1. amorphous InGaZnO4 with a surface OH density of 6.9 nm⁻², band of the Ga-O stretch of OH bonded to Ga (the lower in wavenumber of 2 such; one mode per cell) at the reacting site before the step O-ZrCl3* + H2O → O-ZrCl2(OH)* + HCl (earlier: ZrCl4 binds at O-H and loses Cl as HCl), 1.2 nm² surface cell: DFT-PBEsol (remark: not checked against measurements; one small patch, and a learned potential made the glass; other bonds also changed, which the equation doesn't show; rough, from few k-points) infrared intensity (per cell, summed over both in-plane directions) 120 km/mol